First-principles data

orthorhombic ordered MnAlSi0.5Ge0.5 (Imma) was studied in PBEsol, where its mass density equals 5.231 g/cm3, its average distance from each atom to its closest neighbor equals 2.454 Å, its a-axis lattice constant equals 5.399 Å, its lattice constant b equals 5.413 Å, its c lattice constant equals 11.50 Å and its mean interatomic distance between germanium and its 9 nearest neighbouring atoms equals 2.581 Å.